Simulation summary

## 1T-vanadium(IV) sulfide [P3̄m1]
r2SCAN meta-GGA results
volume: 18.5 Å3/atom